Calculated properties

r²SCAN predicts that MgPd2Sb in P4/mmm has a computed band gap Eg of 0.00 eV.
r2SCAN+rVV10 gives Tl2BiScTe4 in P2/m a computed band gap Eg of 0.38 eV.
HSE06 gives LaAg2BiO2S2 in P4mm a computed band gap Eg of 1.55 eV.
HSE06 gives Ca3ZnO4 in P4/mmm a computed band gap Eg of 3.97 eV.